Computed values

SiMe3(NHSiMe3) adsorbed on bare monoclinic ZrO2(-111), associative (non-dissociative) adsorption at 0.75 nm⁻² by r2SCAN+rVV10 (remark: at best metastable, as a reacted form is lower in r2SCAN+rVV10) → shortest bond from adsorbate N to surface Zr 2.63 Å, shortest hydrogen bond (N-H···O, from the adsorbate's H to the acceptor) 2.05 Å, largest change in Si-N bond length on adsorption 0.054 Å, largest change in N-H bond length on adsorption 0.017 Å, largest change in Si-C bond length on adsorption 0.015 Å